First-principles data

formula, space group, functional, result
Cu₂Al, P-3m1, DFT-r2SCAN, mean Bader basin volume (Cu) 14.8 Å³; mean Bader basin volume (Al) 7.3 Å³
RbLu₂CuSe₃S, Cmcm, DFT-r2SCAN, mean Bader basin volume (Rb) 25.2 Å³; mean Bader basin volume (Lu) 14.7 Å³; mean Bader basin volume (Cu) 13.8 Å³; mean Bader basin volume (Se) 33.4 Å³; mean Bader basin volume (S) 27.4 Å³